Computed values

compound; system; functional; remark; result
Si(111):H (1 H per top Si); etch step (*Si)GeCl3 → *SiCl + GeCl2(g) (GeCl2 leaving), 1.15 nm² cell; HSE06-D3(BJ)//r2SCAN+rVV10; its k-points omit Γ, so the gap may be too wide; "theoretical band gap of the thin slab before the reaction step, including surface states 1.85 eV; slab valence band maximum (VBM) including surface states, relative to vacuum, before reaction -5.97 eV; slab LUMO energy vs. vacuum before the reaction step -4.12 eV; theoretical electronic band gap of the thin slab in the transition structure, with surface states included 1.71 eV; theoretical E_LUMO − E_HOMO of the reacted thin slab (surface states counted, any gas product removed) 1.85 eV; highest occupied eigenvalue of the reacted slab, referenced to the vacuum level, with no gas-phase products present -5.50 eV"
non-crystalline SiO2 carrying 4.1 Si-CH3 moieties per nm²; etch step (*O)3Si(CH3) + HCl(g) → (*O)3SiCl + CH4(g) (HCl replacing CH3), at the Si that starts bonded to O at 1.61, O at 1.64, O at 1.66 and C at 1.84 Å, whose 1.84 Å bond breaks, 1.45 nm² cell; HSE06-D3(BJ)//r2SCAN+rVV10; "one patch of a glass that a learned potential made; one site of one small amorphous model"; "theoretical band gap of the thin slab before the reaction step, including surface states 6.96 eV; slab valence band maximum (VBM) including surface states, relative to vacuum, before reaction -7.94 eV; slab LUMO energy vs. vacuum before the reaction step -0.98 eV; theoretical electronic band gap of the thin slab in the transition structure, with surface states included 5.99 eV"
β-phase Si3N4 (0001) surface functionalized with NH2 at 6.0 groups/nm² and NH at 6.0 groups/nm²; "etch step (*N)2(*NH)Ti(NH2) + HCl(g) → (*N)2(*NH)TiCl + NH3(g) (HCl replacing NH2; Ti in place of the reacting Si atom), 1.50 nm² cell"; HSE06-D3(BJ)//r2SCAN+rVV10; -; "theoretical band gap of the thin slab before the reaction step, including surface states 4.12 eV; slab valence band maximum (VBM) including surface states, relative to vacuum, before reaction -4.87 eV; slab LUMO energy vs. vacuum before the reaction step -0.75 eV; theoretical E_LUMO − E_HOMO of the reacted thin slab (surface states counted, any gas product removed) 3.92 eV; highest occupied eigenvalue of the reacted slab, referenced to the vacuum level, with no gas-phase products present -5.30 eV; E_LUMO of the reacted slab (E_vac = 0, any gas product removed) -1.38 eV"